First-principles data

r²SCAN predicts that an O vacancy holding one H (charge 0; with one electron trapped on metals) in In-Ga-Zn oxide (amorphous, 2:1:2 metal atomic ratio) (remark: not checked against measurements; a learned potential made the glass; such forms are almost never the stable ones; some sites may ionize in a larger cell; some sites have a separate and much higher structure than the next lower charge's) has a standard deviation σ of the entire electron paramagnetic resonance spectrum due to indium, gallium and hydrogen hyperfine splittings, mean of 12 sites of 335.5 mT, a SD of the complete ESR hyperfine pattern from In, Ga and H (minimum of 12 sites) of 59.0 mT, a greatest overall electron spin resonance rms line width due to In, Ga and H hyperfine structure among 12 sites of 669.9 mT and a 1σ spread among 12 sites in the standard deviation of the whole electron spin resonance pattern due to indium, gallium and hydrogen hyperfine splittings of 223.2 mT.